| formula | symmetry | system | functional | remark | formation enthalpy [eV] |
|---|---|---|---|---|---|
| trigonal Ba3 Nb1 O9 Ti2 | P$\bar{3}$m1 | neutral $\mathrm{Nb_{Ti}}$, 30-atom cell, μ$_{i}$ = μ$_{i}$(pure element) | r2SCAN | - | 1.45 |
| cubic Co7 Ge6 Ti4 | Im$\bar{3}$m | neutral $\mathrm{Ti_{Co}}$ (4-fold site), 34-atom cell, μ$_{i}$ = μ$_{i}$(pure element) | r2SCAN | doubtful: it includes the strain energy of another functional's geometry | 1.30 |
| USeTe | Pnma | neutral U vacancy, 24-atom cell, from the pure elements | BEEF-vdW | doubtful: it includes the strain energy of another functional's geometry | 3.44 |
| WMo3Se4Te4 | Pmm2 | neutral W-on-Se antisite (next to 2 Mo and 1 W), 24-atom cell, from the pure elements | r2SCAN+rVV10 | - | 5.80 |
| rhombohedral Hf1 Mg1 O3 | R$\bar{3}$ | neutral $\mathrm{Hf_{i}}$, 40-atom cell, μ$_{i}$ = μ$_{i}$(pure element) | r2SCAN+D3(BJ) | - | 6.63 |
| AuSb2F12 | P-1 | neutral F vacancy (site 6 of 6), 30-atom cell, from the pure elements | HSE06+D3(BJ) | doubtful: it includes the strain energy of another functional's geometry | 2.29 |
| tetragonal Nb1 Zr2 | P4/nmm | neutral $\mathrm{V_{Nb}}$, supercell of 24 atoms, under niobium-rich conditions | PET-OMAD-S (machine-learned potential) | - | 1.90 |
| monoclinic Ge1 O8 Ti3 | P2 | neutral $\mathrm{Ge_{Ti}}$ (site 3 of 3), 24-atom cell, μ$_{i}$ = μ$_{i}$(pure element) | MACE-MPA-0 (machine-learned potential) | - | 4.49 |
| rhombohedral C3 Nb2 Zr2 | R$\bar{3}$m | neutral $\mathrm{V_{Zr}}$, 28-atom cell, μ$_{i}$ = μ$_{i}$(pure element) | MACE-MPA-0 (machine-learned potential) | - | 3.78 |
| trigonal Bi2 N1 Ti6 | P$\bar{3}$m1 | neutral $\mathrm{O_{i}}$, 27-atom cell, μ$_{i}$ = μ$_{i}$(pure element) | r2SCAN | - | -4.16 |
| tetragonal Ge4 Pd3 Rh1 Y2 | P$\bar{4}$m2 | neutral $\mathrm{V_{Pd}}$ (4-fold site), 40-atom cell, μ$_{i}$ = μ$_{i}$(pure element) | r2SCAN | - | 1.86 |
| tetragonal Cs1 Cu4 S3 | P4/mmm | neutral $\mathrm{V_{Cs}}$, 32-atom cell, μ$_{i}$ = μ$_{i}$(pure element) | PBEsol | - | 2.33 |